{"formula": "Pb3Sn2S4Se", "sg": "R3m, rhombohedral", "xc": "HLE17", "remark": "doubtful", "m_h* (harmonic average over directions) [m₀]": 0.177}